Computed values

According to r2SCAN, Nb on the Co site in B2 CoFe (substituted fraction x = 1/16) has a lattice parameter along the a axis of 2.859 Å, a ⟨dNN⟩ (dopant site, 8-fold coordination) of 2.544 Å and an atomic volume change ΔΩ/Ω0 of 2.213 %.

According to HSE06, Sr2TiPtO6 (No. 87) has a lattice parameter along the a axis of 5.512 Å, a c of 7.871 Å, a ρ of 7.142 g cm⁻³, an average nearest-neighbour interatomic distance of 2.077 Å and a minimum distance between any two atoms of 1.938 Å.

According to r2SCAN, Lu2TiO5 (C2/c) has a lattice parameter along the a axis of 11.42 Å, a b-axis length of 5.196 Å and a c of 7.389 Å.

At the r2SCAN level, Pb8Te (I4/mmm) shows a lattice parameter along the a axis of 10.49 Å, a c of 5.113 Å, a ρ of 10.54 g cm⁻³, an average nearest-neighbour interatomic distance of 3.472 Å and a minimum distance between any two atoms of 3.467 Å.

At the r2SCAN level, In3Ga4As2Sb5 (P1) shows a lattice parameter along the a axis of 4.362 Å, a b-axis length of 9.786 Å and a c of 10.72 Å.

At the r2SCAN level, Zr substituting for Sc in Sc3RhPt3 (R-3) (8.33% Zr) shows a lattice parameter along the a axis of 12.24 Å, a c of 5.553 Å, a ⟨dNN⟩ (dopant site, 8-fold coordination) of 2.783 Å and an atomic volume change ΔΩ/Ω0 of 0.501 %.

At the r2SCAN level, Pd12AuIn3 (No. 123) shows a lattice parameter along the a axis of 4.013 Å and a c of 15.75 Å.

According to r2SCAN, Y2Ge3 (No. 71) has a lattice parameter along the a axis of 4.060 Å, a b-axis length of 6.417 Å, a c of 8.367 Å, a ρ of 6.029 g cm⁻³, an average nearest-neighbour interatomic distance of 2.776 Å and a minimum distance between any two atoms of 2.541 Å.

According to r2SCAN, Ni5Si2 (No. 66) has a lattice parameter along the a axis of 5.655 Å, a b-axis length of 11.02 Å, a c of 4.866 Å, a ρ of 7.660 g cm⁻³, an average nearest-neighbour interatomic distance of 2.272 Å and a minimum distance between any two atoms of 2.246 Å. In experiments on Ni5Si2 (hexagonal, P321), the density is 7.58 g/cm³.

According to PBEsol, cubic Laves phase YbFe2 has a lattice parameter along the a axis of 6.978 Å. When it is measured, a = 7.244 Å (C15 Laves, X-ray diffraction).

At the r2SCAN level, Bi substituting for Sn in Ca2SnTe3 (C2/m) (1 in 5) shows a lattice parameter along the a axis of 7.857 Å, a b-axis length of 13.58 Å, a c of 4.519 Å, a ⟨dNN⟩ (dopant site, 6-fold coordination) of 3.219 Å and an atomic volume change ΔΩ/Ω0 of 0.417 %.

According to PBEsol, RaHfS3 (No. 6) has a lattice parameter along the a axis of 4.971 Å, a b-axis length of 4.971 Å and a c of 4.971 Å.